Calculated properties

At the r2SCAN meta-GGA level, TiFePd2 (I4/mmm, no. 139) (remark: doubtful) shows a magnetic moment of 0.62 Bohr magnetons per atom.
According to r2SCAN-L, WTiCrC3 (P-6m2) (P-6m2 order with 14% unlike pairs) has a magnetic moment of 0.11 Bohr magnetons per atom.